{"compound": "amorphous InGaZnO4 with 6.9 OH per nm²", "system": "band of the O-H stretch of OH bonded to Ga and Si (one mode per cell) at the reacting site after the step O-SiH2(NHtBu)* + H2O → O-SiH2(OH)* + tBuNH2 (earlier: SiH2(NHtBu)2 binds at O-H and loses NHtBu as tBuNH2), 1.2 nm² cell", "method": "PBEsol", "remark": "one small patch, and a learned potential made the glass; the product may have lower forms", "mean internuclear distance r of the bonds taking part in the stretch [Å]": 0.980}
{"compound": "a-SiO2 (4.1 OH/nm²)", "system": "band of the antisymmetric C-H stretch of CH3 bonded to C (2 modes per cell) at the reacting site before the step O-H* + O-Si(nPr)Cl2* → (O)2Si(nPr)Cl* + HCl (earlier: Si(nPr)Cl3 binds at O-H and loses Cl as HCl), supercell cross-section 1.5 nm²", "method": "PBEsol", "remark": "one small patch, and a learned potential made the glass", "mean internuclear distance r of the bonds taking part in the stretch [Å]": 1.103}
{"compound": "hydroxylated (-111)-oriented monoclinic HfO2 surface with 2.3 × 10¹⁴ terminal and 2.3 × 10¹⁴ bridging OH per cm²", "system": "band of the O-H stretch of OH bonded to Hf and Mo (one mode per cell) at the reacting site after the step O-MoF5* + H2O → O-MoF4(OH)* + HF (earlier: MoF6 binds at O-H and loses F as HF), supercell cross-section 1.3 nm²", "method": "PBEsol", "remark": "other bonds also changed, which the equation doesn't show; the product may have lower forms", "mean internuclear distance r of the bonds taking part in the stretch [Å]": 0.975}
{"compound": "β-Si3N4(0001) covered with NH2 (6.0 nm⁻²) and NH (6.0 nm⁻²)", "system": "band of the C-C stretch of CH3 bonded to C (mixed with the N-C stretch of CH3 bonded to N; one mode per cell) at the reacting site after the step N-Hf(NH2)(NEtMe)2* + NH3 → N-Hf(NH2)2(NEtMe)* + HNEtMe (earlier: Hf(NEtMe)4 binds at N-H and loses NEtMe as HNEtMe, then NH3 replaces the grafted group's NEtMe with NH2, releasing HNEtMe), supercell cross-section 1.5 nm²", "method": "PBEsol", "remark": "the product may have lower forms", "mean internuclear distance r of the bonds taking part in the stretch [Å]": 1.515}
{"compound": "adsorbate-free Mo(110)", "system": "band of the antisymmetric W-F stretch of F bonded to Mo and W (the higher in wavenumber of 2 such; one mode per cell) at the reacting site before the step WF4* → WF3* + F* (earlier: WF6 dissociates at its bond to F, then the fragment gives F to the face), supercell cross-section 1.1 nm²", "method": "rev-vdW-DF2", "mean internuclear distance r of the bonds taking part in the stretch [Å]": 1.972}
{"compound": "adsorbate-free Ir(111)", "system": "band of the symmetric C-H stretch of CH2 bonded to C and Ir (one mode per cell) at the reacting site after the step Pt(MeCp)Me3 → C9H15Pt* + H* (Pt(MeCp)Me3 dissociates at a C-H bond of the ring's methyl), supercell cross-section 1.0 nm²", "method": "PBEsol", "remark": "the product may have lower forms", "mean internuclear distance r of the bonds taking part in the stretch [Å]": 1.100}
{"compound": "adsorbate-free Ru(0001)", "system": "band of the symmetric C-H stretch of CH3 bonded to three Ru (one mode per cell) at the reacting site after the step OMe* → O* + CH3* (earlier: OMe is adsorbed alone), supercell cross-section 1.0 nm²", "method": "PBEsol", "remark": "the product may have lower forms", "mean internuclear distance r of the bonds taking part in the stretch [Å]": 1.133}
{"compound": "hydroxylated α-Al2O3(0001), with 15.3 bridging OH per nm²", "system": "band of the O-H stretch of weakly hydrogen-bonded OH bonded to two Al (the lower in wavenumber of 2 such; one mode per cell) at the reacting site before the step O-SiMe3* + Al2Me6 → O-Al2Me5* + SiMe4 (earlier: SiMe3(NMe2) binds at O-H and loses NMe2 as HNMe2), 1.4 nm² cell", "method": "PBEsol", "mean internuclear distance r of the bonds taking part in the stretch [Å]": 0.969}
{"compound": "Si(100)-(2×1), with one H on each dimer atom", "system": "band of the Si-H stretch of SiH bonded to three Si (one mode per cell) at the reacting site before the step Si-H* + SiPh(OMe)3 → Si-SiPh(OMe)2* + MeOH, 1.2 nm² cell", "method": "PBEsol", "mean internuclear distance r of the bonds taking part in the stretch [Å]": 1.506}
{"compound": "Ge(100)-(2×1), with one SH and one H on each dimer, and every SH on the same side of the row", "system": "band of the Mo-O stretch of O bonded to Mo (the lower in wavenumber of 2 such; one mode per cell) at the reacting site after the step S-H* + MoO2Cl2 → S-MoO2Cl* + HCl, 1.3 nm² cell", "method": "r2SCAN+rVV10", "remark": "the product may have lower forms", "mean internuclear distance r of the bonds taking part in the stretch [Å]": 1.708, "interatomic force constant along the bond axis, from the Cartesian Hessian [eV/Å²]": 43.1}
{"compound": "bare Rh(111)", "system": "band of the antisymmetric N-H stretch of NH2 bonded to two Rh (2 modes per cell) at the reacting site after the step N2H4 → NH2* + NH2* (N2H4 dissociates at its N-N bond), 1.0 nm² cell", "method": "rev-vdW-DF2", "remark": "the product may have lower forms", "mean internuclear distance r of the bonds taking part in the stretch [Å]": 1.027}